formula & space group & method & result \\
\hline
tetragonal GeTe3 & P4/mmm, no. 123 & DFT-PBEsol & elastic modulus C44 3.18 GPa; isotropic Poisson ratio (VRH) 0.377 \\
SrVNiAs2 & I-4m2 & MACE-MPA-0 (machine-learned potential) & elastic modulus C44 23.62 GPa; isotropic Poisson ratio (VRH) 0.300; aggregate compressional wave velocity V_P 4.091 km s⁻¹; isotropic aggregate V_S 2.188 km s⁻¹; Debye temperature from elastic constants 268.2 K \\